Q: What does DFT-r2SCAN give for BaAg2Ge2 [I4/mmm] (r2SCAN structure)?
A: The vF (Fermi-surface average) is 8.36 ×10⁵ m/s.

Task: estimate the DFT-PBEsol result for HfCo3B2 [P6/mmm] (r2SCAN structure) (remark: the lattice has imaginary phonons at 295 K in one or more functionals).
Answer: vF (Fermi-surface average) 4.71 ×10⁵ m/s

Task: estimate the r²SCAN+SOC result for CdMo6S8 [R-3] (r2SCAN structure).
Answer: vF (Fermi-surface average) 1.81 ×10⁵ m/s

Q: What does LAK give for CaPd2Ge2 [I4/mmm, #139] (r2SCAN structure)?
A: The vF (Fermi-surface average) is 6.88 ×10⁵ m/s.

Q: What does r²SCAN+SOC give for fluorite-type AuGa2 (r2SCAN structure)?
A: The vF (Fermi-surface average) is 12.1 ×10⁵ m/s.

Q: What does DFT-PBEsol give for YRhGe [Pnma] (r2SCAN structure, axes b < a < c)?
A: The vF (Fermi-surface average) is 3.92 ×10⁵ m/s.

Q: What does r²SCAN+SOC give for Pb2BiAuTe2S3 [Pmmn] (r2SCAN structure, axes a < c < b) (remark: without dispersion, so weakly bound layers or chains may lie too far apart)?
A: The vF (Fermi-surface average) is 7.97 ×10⁵ m/s.

Q: What does DFT-r2SCAN give for LiAg2Al [Fm-3m] (r2SCAN structure)?
A: The vF (Fermi-surface average) is 13.1 ×10⁵ m/s.